crystal & system & method & remark & Al 2p chemical shift from the average binding energy in the bulk-like region of the Al0.25Ga0.75As [eV] \\
\hline
pseudomorphic Al0.25Ga0.75As on GaAs(001) & Al atom (bonded to 4 As at 2.45 Å; 0.7 Å into the Al0.25Ga0.75As from the interface) in a stack & HSE06 ΔSCF & atoms' shifts narrowly missed their lab check; one small model of the interface; the alloy is an ordered stand-in; the frozen core made Al's shifts 12% off in test molecules & 0.00 \\